At the HSE level, $\mathrm{Cr_{i}}$ diffusion in CuAu-I ordered InGaAs$_{2}$ (#115) (an ordered alloy, path: the lowest for long-range travel within one plane, charge +1) (remark: not checked against measurements) shows a migration energy of 0.41 eV.
According to scalar-relativistic r2SCAN, a neutral N atom interacting with a neutral Ti atom in vacuum (lowest-energy electronic state found) has an energy of the highest occupied orbital at an internuclear distance of 0.35 Å of -2.82 eV, an energy of the highest occupied orbital at an internuclear distance of 0.4 Å of -1.52 eV, an energy of the highest occupied orbital at an internuclear distance of 0.45 Å of -2.80 eV, an energy of the highest occupied orbital at an internuclear distance of 0.5 Å of -2.78 eV, an energy of the highest occupied orbital at an internuclear distance of 0.6 Å of -2.77 eV and an energy of the highest occupied orbital at an internuclear distance of 0.7 Å of -2.75 eV.
According to harmonic transition-state theory on RPBE//rev-vdW-DF2, surface decomposition of SiHBr$_{3}$* to SiBr$_{3}$* + H* on the Si termination of TiSi$_{2}$(111) in the C54 phase (remark: no saddle, as the path falls straight to the products; the reactant is unbound in this method, so this means little) has a log10 of the rate constant of the forward reaction in s⁻¹ at 200 °C of 10.8, a log10 of the rate constant of the forward reaction in s⁻¹ at 300 °C of 11.1 and a log10 of the rate constant of the forward reaction in s⁻¹ at 400 °C of 11.3.
At the binary-encounter-Bethe (BEB) theory on Hartree-Fock orbitals with an ωB97M-V threshold level, gaseous cyclohexene (remark: not checked against measurements) shows an electron energy at the peak of the ionisation cross section of 74 eV.